Simulation summary

Compound & Space group & Functional & Result \\
\hline
copper gold titanium sulfide (Cu3AuTiS4) & P-43m, No. 215 & HSE06 & calculated direct gap Eg^dir 2.28 eV; D_calc 5.53 g/cm³; formation energy with respect to competing phases 73 meV atom⁻¹ \\
Ge4TeSe3 & R3m & HSE06 & calculated direct gap Eg^dir 0.37 eV; calculated electronic band gap Eg with SOC included 0.23 eV \\